We ran LDA on CuAu-ordered GaAs₀.₅P₀.₅ (P4̄m2, #115) (1:1 superlattice) and found that its Debye temperature (elastic) is 380.1 K.

When ordered Si₀.₃₇₅Ge₀.₃₇₅Sn₀.₂₅ (Pc, #7) (2:2 superlattice) is calculated with MACE-MPA-0 (machine-learned potential), the Debye temperature (elastic) is 300.1 K.

When KLaTiRuO₆ (P4mm, #99) (1:1 superlattice) is calculated with MACE-MPA-0 (machine-learned potential), the Debye temperature (elastic) is 489.0 K.

When Nb₂W₄IrPt (Pm, #6) is calculated with PET-OMat-S (machine-learned potential), the Debye temperature (elastic) is 332.3 K.

When ordered In₀.₅Ga₀.₅Sb (P4̄m2, #115) (3:3 superlattice) is calculated with PET-OMat-S (machine-learned potential), the Debye temperature (elastic) is 207.6 K.

When MnFeS₂O₈ (C2/m, #12) (1:1 superlattice) is calculated with MACE-MPA-0 (machine-learned potential), the Debye temperature (elastic) is 421.8 K.

We ran PET-OMat-S+D3(BJ) (machine-learned potential) on MgSn₂I₃Br₃ (P31m, #157) (1:1 superlattice) and found that its Debye temperature (elastic) is 144.3 K.

We ran MACE-MPA-0 (machine-learned potential) on Sn2Si2CGe3 (Pmm2) and found that its Debye temperature (elastic) is 221.7 K.